Computed values

| crystal | space group | system | method | remark | result |
|---|---|---|---|---|---|
| cesium fluoride (100) [Fm-3m]/lead zirconate (001) [Pbam] | - | - | r2SCAN+rVV10 | - | ideal work of separation (W_sep) 1.56 J/m^2; smallest cross-interface atomic separation 2.20 Å; interface dipole -2.00 eV |
| F-43m ZnS(110) on I-42d CaGeN2(110), fit 2 | - | - | r2SCAN+rVV10 | - | ideal work of separation (W_sep) 1.03 J/m^2; smallest cross-interface atomic separation 1.95 Å; interface dipole 2.09 eV |
| interface of In0.5625Ga0.4375As with Al0.125Ga0.875As0.625Sb0.375, (001) orientation, at the in-plane lattice constant of InP | - | - | HSE06+SOC | - | electron barrier from In0.5625Ga0.4375As into Al0.125Ga0.875As0.625Sb0.375 0.488 eV; hole barrier from In0.5625Ga0.4375As into Al0.125Ga0.875As0.625Sb0.375 -0.280 eV; calculated bandgap of In0.5625Ga0.4375As 0.601 eV; calculated bandgap of Al0.125Ga0.875As0.625Sb0.375 0.809 eV |
| La2Co3Si5 | Ibam | - | r2SCAN meta-GGA | the magnetic order is undecided | net magnetic moment μ 0.00 μB/atom |
| RuC3O3Br2 | C2/m, no. 12 | - | HSE06 hybrid DFT | - | calculated direct gap Eg^dir 3.50 eV; calculated Eg^SOC 3.38 eV |
| Na3CuTa4O12 (sodium copper tantalum oxide) | P4_2/nmc, no. 137 | - | HSE06 hybrid DFT | - | calculated bandgap energy 2.16 eV |
| C2/m Ca3V2O8(100) on R3m GeTe(11-20) | - | - | r2SCAN+rVV10 | - | ideal work of separation (W_sep) 0.477 J/m^2; smallest cross-interface atomic separation 1.96 Å; interface dipole -1.10 eV |
| barium fluoride (111) [Fm-3m]/SrMg2As2(0001) [P-3m1] | - | - | r2SCAN+rVV10 | - | ideal work of separation (W_sep) 1.23 J/m^2; smallest cross-interface atomic separation 1.98 Å; interface dipole -1.49 eV |
| P63mc BeO(11-20) on P-3m1 SrMg2Sb2(10-11) | - | - | r2SCAN+rVV10 with HSE06 band edges | - | hole barrier from BeO into SrMg2Sb2 -5.20 eV; electron barrier from SrMg2Sb2 into BeO 3.10 eV |
| hafnium ditelluride (0001) [P-3m1]/sodium chloride (100) [Fm-3m] | - | - | r2SCAN+rVV10 | - | smallest cross-interface atomic separation 3.47 Å; interface dipole 0.0411 eV |
| (V,Al)Ox-inserted amorphous SiO2/HfO2 (inserted cations: 75% V, 25% Al) | - | - | r2SCAN meta-GGA | a learned potential made the glass | thickness added by the inserted layer 3.25 Å; energy per cation relative to the crystalline oxide -0.051 eV |
| yttrium oxyfluoride (0001) covered by lanthanum(001) | - | - | r2SCAN+rVV10 | - | interfacial separation 2.39 Å |
| ZrNi2RuBe2 intermetallic | Cmmm, no. 65 | (041)-oriented surface, no spin | r2SCAN meta-GGA | - | WF 4.33 eV |
| interface of Hg0.6875Zn0.1875Cd0.125S0.1875Te0.8125 with Hg0.375Cd0.625Se0.5625Te0.4375, (001) orientation, at the in-plane lattice constant of CdTe | - | - | HSE06+SOC | - | electron barrier from Hg0.6875Zn0.1875Cd0.125S0.1875Te0.8125 into Hg0.375Cd0.625Se0.5625Te0.4375 0.0610 eV; hole barrier from Hg0.6875Zn0.1875Cd0.125S0.1875Te0.8125 into Hg0.375Cd0.625Se0.5625Te0.4375 0.228 eV; calculated bandgap of Hg0.6875Zn0.1875Cd0.125S0.1875Te0.8125 0.127 eV; calculated bandgap of Hg0.375Cd0.625Se0.5625Te0.4375 0.416 eV |
| Y2HTe | P6_3mc, no. 186 | - | r2SCAN+rVV10 | - | elastic shear modulus 43 GPa; elastic modulus (E) 105 GPa |
| scandium monogermanide (111) [Cmcm]/boron nitride (0001) [P6_3/mmc] | - | - | r2SCAN+rVV10 | - | smallest cross-interface atomic separation 3.57 Å; interface dipole 0.394 eV |